Calculated properties

[PET-OMat-S (machine-learned potential)] SnFeMo (space group P63/mmc, no. 194): K_0 = 148 GPa